Calculations on GdAsS in Pnma with hybrid DFT (HSE06) yield a calculated band gap of 0.0 eV.